Calculated properties

Crystal & Space group & Theory & Result \\
\hline
Ti$_4$AlPbC$_2$ & No. 187 & PET-OMat-S (machine-learned potential) & G$_{Hill}$ 91.09 GPa; Young's modulus (Voigt–Reuss–Hill average) 220.5 GPa; second-order elastic constant C$_{11}$ 261.0 GPa; second-order elastic constant C$_{12}$ 71.32 GPa; second-order elastic constant C$_{13}$ 57.59 GPa; second-order elastic constant C$_{33}$ 248.6 GPa \\
Y$_3$Ir & No. 63 & MACE-MPA-0 (machine-learned potential) & lowest zone-center optical phonon frequency (negative if imaginary) 15.67 1/cm \\